First-principles data

amorphous InGaZnO4 with a low mass density of 5.53 g cm⁻³, metal atom (of those within 4 Å) whose 1s level changes most at interstitial H (charge +1)
functional: r2SCAN meta-GGA
remark: such values missed their lab check; a learned potential made the glass; some sites aren't minima in HSE06; some sites include a lasting rearrangement of the glass
site-averaged magnitude of the ⁶⁷Zn NMR quadrupolar coupling C_Q (13 such Zn sites): 27.3 MHz
lower end of the range of ⁶⁷Zn C_Q magnitudes across 13 sites occupied by zinc: 10.7 MHz
maximum magnitude of the ⁶⁷Zn quadrupolar coupling constant C_Q over 13 sites where that atom is Zn: 55.6 MHz
site-to-site variation in the absolute ⁶⁷Zn quadrupole coupling constant C_Q (1σ, 13 zinc sites): 11.5 MHz